Simulation summary

Task: estimate the r2SCAN+rVV10 result for tricesium monoxide(10-10) (#193).
Answer: surface energy σ 0.08 J/m^2

Task: estimate the HSE06 result for TiAlKO4 (#159).
Answer: calculated direct gap Eg^dir 6.01 eV